{"compound": "Pd5Sn", "space_group": "R32", "method": "PBEsol", "elastic constant C33 [GPa]": 291.8, "elastic constant C44 [GPa]": 40.51, "Poisson's ratio (Hill average)": 0.374, "longitudinal speed of sound in a polycrystal [km/s]": 4.673, "transverse speed of sound in a polycrystal [km/s]": 2.098, "elastic Debye temperature [K]": 283.8}